With r2SCAN+U shifted to the HSE06 gap, we obtain for Mg₂NiWO₆ (P2₁/c, No. 14) a direct absorption onset at α = 1 μm⁻¹ of 4.03 eV, a calculated absorption onset energy minus bandgap of 0.08 eV, a direct absorption onset at α = 10 μm⁻¹ of 4.29 eV, an α at 589 nm (direct transitions only) of 0.00 per μm and an ideal solar conversion efficiency of a 0.5 micron thick PV cell without phonon-assisted absorption of 0.0 %.
Calculations on SrCaAt4 (P2/m) with r2SCAN+rVV10 shifted to the HSE06 gap yield a direct absorption onset at α = 1 μm⁻¹ of 3.93 eV, a calculated absorption onset energy minus bandgap of 0.21 eV, a direct absorption onset at α = 10 μm⁻¹ of 4.67 eV, an α at 589 nm (direct transitions only) of 0.00 per μm and an ideal solar conversion efficiency of a 0.5 micron thick PV cell without phonon-assisted absorption of 0.2 %.
With r2SCAN+rVV10 shifted to the HSE06 gap, we obtain for KYMnSe3 (Cmcm) a direct absorption onset at α = 1 μm⁻¹ of 3.13 eV, a calculated absorption onset energy minus bandgap of 0.26 eV, a direct absorption onset at α = 10 μm⁻¹ of 3.28 eV, an α at 589 nm (direct transitions only) of 0.00 per μm and an ideal solar conversion efficiency of a 0.5 micron thick PV cell without phonon-assisted absorption of 3.1 %.
With r2SCAN shifted to the HSE06 gap, we obtain for Ba₂TcO₄ (I4/mmm, No. 139) a direct absorption onset at α = 1 μm⁻¹ of 3.20 eV, a calculated absorption onset energy minus bandgap of 0.29 eV, a direct absorption onset at α = 10 μm⁻¹ of 3.31 eV, an α at 589 nm (direct transitions only) of 0.00 per μm and an ideal solar conversion efficiency of a 0.5 micron thick PV cell without phonon-assisted absorption of 2.6 %.